[r2SCAN] amorphous In-Ga-Zn oxide (In:Ga:Zn = 5:1:6), O atom (neighbours Zn at 1.95 Å (which has 4 O), Zn at 2.07 Å (3 O), In at 2.24 Å (5 O), In at 2.30 Å (6 O); 2.66 Å from the defect) at an O vacancy with one H 2.7 Å away (charge 0; as H on metal; the missing O was bonded to 1 In and 3 Zn; the metals nearest to the vacant site are Zn at 1.9 Å, Zn at 2.0 Å, In at 2.2 Å, Zn at 2.2 Å and Zn at 3.1 Å) (remark: not checked against measurements; a learned potential made the glass; it may ionize in a larger cell; this form is never the stable one in HSE06): A_iso(¹⁷O) = -39.8 MHz, principal value of A(¹⁷O) with the smallest magnitude = -34.5 MHz, ¹⁷O HFC tensor principal value of intermediate magnitude = -35.4 MHz, largest-magnitude principal value of the ¹⁷O hyperfine tensor = -49.6 MHz